Re at the Σ11 (332)[1-10] STGB in bcc Mo, solute replacing Mo at 3.8 Å from the GB plane, coverage of 1 atom per 0.93 nm² by r2SCAN (remark: this method missed its lab check) -> E_seg relative to a substitutional site in bulk Mo (negative if bound) -0.07 eV